When SrMg3Ag2 [P6/mmm] is calculated with r²SCAN+rVV10, the average surface energy γ_avg of the Wulff particle is 0.91 J/m², the Wulff area fraction of the main facet family is 26 %, the flatness of the Wulff construction is 1, the elongation of the Wulff polyhedron is 1.08, the Wulff shape sphericity Ψ is 0.98 and the formation energy of a 5 nm nanoparticle is -0.026 eV per atom. When InSbSe [Pnma] is calculated with r²SCAN+rVV10, the average surface energy γ_avg of the Wulff particle is 0.56 J/m², the Wulff area fraction of the main facet family is 49 %, the flatness of the Wulff construction is 1.42, the elongation of the Wulff polyhedron is 1.1, the Wulff shape sphericity Ψ is 0.889 and the formation energy of a 5 nm nanoparticle is -0.318 eV per atom. When body-centered cubic vanadium is calculated with r2SCAN meta-GGA, the average surface energy γ_avg of the Wulff particle is 2.697 J/m², the flatness of the Wulff construction is 1, the elongation of the Wulff polyhedron is 1, the Wulff shape sphericity Ψ is 0.97 and the formation energy of a 5 nm nanoparticle is 0.275 eV per atom. In experiments on it, the mean surface energy is 2.5 J/m² (bcc). When ZrMoAl [Cmcm] is calculated with r2SCAN meta-GGA, the average surface energy γ_avg of the Wulff particle is 2.11 J/m², the Wulff area fraction of the main facet family is 26 %, the flatness of the Wulff construction is 1.094, the elongation of the Wulff polyhedron is 1.04, the Wulff shape sphericity Ψ is 0.96 and the formation energy of a 5 nm nanoparticle is -0.072 eV per atom. When BaZrTeO6 [P312] is calculated with r²SCAN+rVV10, the average surface energy γ_avg of the Wulff particle is 0.99 J/m², the Wulff area fraction of the main facet family is 40 %, the flatness of the Wulff construction is 1.38, the elongation of the Wulff polyhedron is 1, the Wulff shape sphericity Ψ is 0.93 and the formation energy of a 5 nm nanoparticle is -2.452 eV per atom. We ran r²SCAN+rVV10 on Zr8In [Cmcm] and found that its average surface energy γ_avg of the Wulff particle is 1.83 J/m², its flatness of the Wulff construction is 1.005, its elongation of the Wulff polyhedron is 1.02, its Wulff shape sphericity Ψ is 0.96 and its formation energy of a 5 nm nanoparticle is 0.258 eV per atom. We ran r2SCAN meta-GGA on Sc3MgIr4 [Im-3m] and found that its average surface energy γ_avg of the Wulff particle is 2.23 J/m², its flatness of the Wulff construction is 1, its elongation of the Wulff polyhedron is 1, its Wulff shape sphericity Ψ is 0.97 and its formation energy of a 5 nm nanoparticle is -0.684 eV per atom. We ran r2SCAN meta-GGA on CrB-type zirconium monosilicide and found that its average surface energy γ_avg of the Wulff particle is 1.726 J/m², its Wulff area fraction of the main facet family is 72 %, its flatness of the Wulff construction is 1.01, its elongation of the Wulff polyhedron is 1.22, its Wulff shape sphericity Ψ is 0.89 and its formation energy of a 5 nm nanoparticle is -0.724 eV per atom. When Sc3GaO [Pm-3m] is calculated with r²SCAN+rVV10, the average surface energy γ_avg of the Wulff particle is 1.524 J/m², the Wulff area fraction of the main facet family is 47 %, the flatness of the Wulff construction is 1, the elongation of the Wulff polyhedron is 1, the Wulff shape sphericity Ψ is 0.95 and the formation energy of a 5 nm nanoparticle is -1.480 eV per atom. We ran optB86b-vdW on Si2Se [Pmmn] and found that its average surface energy γ_avg of the Wulff particle is 0.51 J/m², its Wulff area fraction of the main facet family is 53 %, its flatness of the Wulff construction is 2.907, its elongation of the Wulff polyhedron is 1.35, its Wulff shape sphericity Ψ is 0.74 and its formation energy of a 5 nm nanoparticle is 0.051 eV per atom. When Sc4SiTe3 [R-3m] is calculated with r²SCAN+rVV10, the average surface energy γ_avg of the Wulff particle is 0.709 J/m², the Wulff area fraction of the main facet family is 89 %, the flatness of the Wulff construction is 1.01, the elongation of the Wulff polyhedron is 1, the Wulff shape sphericity Ψ is 0.82 and the formation energy of a 5 nm nanoparticle is -1.048 eV per atom. When HoTiGe [P4/nmm] is calculated with DFT-LDA, the average surface energy γ_avg of the Wulff particle is 1.43 J/m², the Wulff area fraction of the main facet family is 39.2 %, the flatness of the Wulff construction is 1.72, the elongation of the Wulff polyhedron is 1, the Wulff shape sphericity Ψ is 0.88 and the formation energy of a 5 nm nanoparticle is -0.513 eV per atom. When tetragonal lanthanum vanadate [I4_1/amd] is calculated with r2SCAN meta-GGA, the average surface energy γ_avg of the Wulff particle is 0.647 J/m², the Wulff area fraction of the main facet family is 69 %, the flatness of the Wulff construction is 1, the elongation of the Wulff polyhedron is 1.88, the Wulff shape sphericity Ψ is 0.83 and the formation energy of a 5 nm nanoparticle is -3.197 eV per atom. When Y6SbS4 [C2/m] is calculated with r2SCAN meta-GGA, the average surface energy γ_avg of the Wulff particle is 0.68 J/m², the Wulff area fraction of the main facet family is 67 %, the flatness of the Wulff construction is 1.014, the elongation of the Wulff polyhedron is 1.02, the Wulff shape sphericity Ψ is 0.81 and the formation energy of a 5 nm nanoparticle is -1.721 eV per atom. We ran r2SCAN meta-GGA on Li3Rh2Ga [P-3m1] (remark: with most of the surface rearranged) and found that its average surface energy γ_avg of the Wulff particle is 0.874 J/m², its Wulff area fraction of the main facet family is 82 %, its flatness of the Wulff construction is 1.29, its elongation of the Wulff polyhedron is 1, its Wulff shape sphericity Ψ is 0.91 and its formation energy of a 5 nm nanoparticle is -0.239 eV per atom. When HfGeO4 (hafnium germanate) [I4_1/amd] is calculated with r2SCAN meta-GGA, the average surface energy γ_avg of the Wulff particle is 1.25 J/m², the Wulff area fraction of the main facet family is 53 %, the flatness of the Wulff construction is 1, the elongation of the Wulff polyhedron is 1.568, the Wulff shape sphericity Ψ is 0.87 and the formation energy of a 5 nm nanoparticle is -2.683 eV per atom. When Sc2GeTe4 [Imma] is calculated with r²SCAN+rVV10, the average surface energy γ_avg of the Wulff particle is 0.47 J/m², the Wulff area fraction of the main facet family is 47 %, the flatness of the Wulff construction is 1.22, the elongation of the Wulff polyhedron is 1.01, the Wulff shape sphericity Ψ is 0.901 and the formation energy of a 5 nm nanoparticle is -0.872 eV per atom. When BaGe (barium monogermanide) [Pnma] is calculated with r²SCAN+rVV10, the average surface energy γ_avg of the Wulff particle is 0.672 J/m², the Wulff area fraction of the main facet family is 31 %, the flatness of the Wulff construction is 1.15, the elongation of the Wulff polyhedron is 1.06, the Wulff shape sphericity Ψ is 0.94 and the formation energy of a 5 nm nanoparticle is -0.560 eV per atom. We ran r²SCAN+rVV10 on InZr2S4 [Cm] and found that its average surface energy γ_avg of the Wulff particle is 0.36 J/m², its Wulff area fraction of the main facet family is 57 %, its flatness of the Wulff construction is 3.221, its elongation of the Wulff polyhedron is 1.03, its Wulff shape sphericity Ψ is 0.73 and its formation energy of a 5 nm nanoparticle is -1.422 eV per atom. When MnNi3Ga [Immm] is calculated with r2SCAN meta-GGA, the average surface energy γ_avg of the Wulff particle is 1.92 J/m², the flatness of the Wulff construction is 1.04, the elongation of the Wulff polyhedron is 1.069, the Wulff shape sphericity Ψ is 0.92 and the formation energy of a 5 nm nanoparticle is -0.139 eV per atom. We ran r2SCAN meta-GGA on KAuO [I4/mmm] and found that its average surface energy γ_avg of the Wulff particle is 0.28 J/m², its Wulff area fraction of the main facet family is 69 %, its flatness of the Wulff construction is 1, its elongation of the Wulff polyhedron is 1.15, its Wulff shape sphericity Ψ is 0.812 and its formation energy of a 5 nm nanoparticle is -0.903 eV per atom. When Mn3FeGa2 [Cm] is calculated with r2SCAN meta-GGA, the average surface energy γ_avg of the Wulff particle is 1.415 J/m², the flatness of the Wulff construction is 1.01, the elongation of the Wulff polyhedron is 1.05, the Wulff shape sphericity Ψ is 0.91 and the formation energy of a 5 nm nanoparticle is 0.027 eV per atom. When ScHf2N3 [P-3m1] is calculated with GGA-PBEsol, the average surface energy γ_avg of the Wulff particle is 1.656 J/m², the Wulff area fraction of the main facet family is 100 %, the flatness of the Wulff construction is 1, the elongation of the Wulff polyhedron is 1, the Wulff shape sphericity Ψ is 0.81 and the formation energy of a 5 nm nanoparticle is -1.823 eV per atom. When ScVSi [Immm] is calculated with r²SCAN+rVV10, the average surface energy γ_avg of the Wulff particle is 1.701 J/m², the Wulff area fraction of the main facet family is 48 %, the flatness of the Wulff construction is 1.48, the elongation of the Wulff polyhedron is 1.03, the Wulff shape sphericity Ψ is 0.88 and the formation energy of a 5 nm nanoparticle is -0.422 eV per atom.